Calculated properties

| Formula | Symmetry | Theory | Result |
|---|---|---|---|
| protactinium rhodium hydride PaRh3H | Pm-3m | r²SCAN | main component V_zz of the EFG tensor at Pa 0.00 ×10²¹ V/m²; main component V_zz of the EFG tensor at Rh -4.44 ×10²¹ V/m²; asymmetry parameter of the electric field gradient at Rh 0.00; main component V_zz of the EFG tensor at H 0.00 ×10²¹ V/m² |
| strontium copper fluoride SrCu2F6 | C2/m | r2SCAN+U | main component V_zz of the EFG tensor at Sr -3.82 ×10²¹ V/m²; asymmetry parameter of the electric field gradient at Sr 0.76; magnitude of C_Q(Sr) 28.1 MHz; maximum strontium nuclear quadrupole resonance (NQR) frequency 4.47 MHz; main component V_zz of the EFG tensor at Cu -24.6 ×10²¹ V/m²; asymmetry parameter of the electric field gradient at Cu 0.01 |
| Nb-Mo compound Nb3Mo4 | R-3 | r²SCAN | main component V_zz of the EFG tensor at Nb 0.51 ×10²¹ V/m²; asymmetry parameter of the electric field gradient at Nb 0.55; magnitude of C_Q(Nb) 3.91 MHz; maximum niobium nuclear quadrupole resonance (NQR) frequency 0.635 MHz |
| silver antimonide Ag5Sb4 | I4/mmm | r²SCAN | main component V_zz of the EFG tensor at Sb 9.76 ×10²¹ V/m²; asymmetry parameter of the electric field gradient at Sb 0.08; magnitude of C_Q(Sb) 128 MHz; maximum antimony nuclear quadrupole resonance (NQR) frequency 38.4 MHz |